When Na5HClF3 (Cm) is calculated with DFT (PBEsol), the energy of formation is -2.0 eV/atom.
We ran r2SCAN meta-GGA on monoclinic Ba7PbSi4O16 (Pm, monoclinic) and found that its energy of formation is -3.1 eV/atom.
We ran TPSS on rhombohedral FrKI2 (R-3m, rhombohedral) (remark: doubtful: it includes the strain energy of another functional's geometry) and found that its energy of formation is -1.6 eV/atom.
When a free-standing 2D crystal of rhombohedral HfSHBr (R3m, rhombohedral) (1-layer slab) is calculated with rev-vdW-DF2, the energy of formation is -1.3 eV/atom.
When monoclinic BaTeSe2 (C2/c, monoclinic) is calculated with HSE06 hybrid DFT (remark: doubtful: it includes the strain energy of another functional's geometry), the energy of formation is -1.1 eV/atom.
When YNiZn4 (P-6m2) is calculated with DFT (PBEsol), the energy of formation is -0.4 eV/atom.
When rhombohedral In4Sb3AsSn4S4 (R3m, rhombohedral) is calculated with r2SCAN meta-GGA, the energy of formation is -0.3 eV/atom.
We ran r2SCAN+D3(BJ) on tetragonal Sn5BiSb4 (I4/mmm, tetragonal) and found that its energy of formation is 0.0 eV/atom.
When monoclinic Ca2Cu2Ga (C2/c, monoclinic) is calculated with optB88-vdW (remark: doubtful: it includes the strain energy of another functional's geometry), the energy of formation is -0.3 eV/atom.
When orthorhombic WO3 (Pbcn, orthorhombic) is calculated with HSE06 hybrid DFT, the energy of formation is -2.1 eV/atom. Experiment gives WO3 (yellow, P21/c) a formation enthalpy of -840 kJ/mol (298 K).
When trigonal CdZn3Se2Te2 (P3m1, trigonal) is calculated with r2SCAN+D3(BJ)-ATM, the energy of formation is -0.6 eV/atom.
When triclinic Ir8Te3S9 (P1, triclinic) is calculated with DFT (PBEsol), the energy of formation is -0.2 eV/atom.
We ran PET-MAD-S 1.6 (machine-learned potential) on orthorhombic TaVWSi6 (Fmm2, orthorhombic) and found that its energy of formation is -0.3 eV/atom.
We ran optB86b-vdW on tetragonal Ca5Se4Te (I4/m, tetragonal) (remark: doubtful: it includes the strain energy of another functional's geometry) and found that its energy of formation is -2.0 eV/atom.
We ran optB88-vdW on LaTaGe (P4/nmm) (remark: doubtful: it includes the strain energy of another functional's geometry) and found that its energy of formation is -0.5 eV/atom.
We ran mBEEF on CaY3In8 (R3m) (remark: doubtful: it includes the strain energy of another functional's geometry) and found that its energy of formation is -0.5 eV/atom.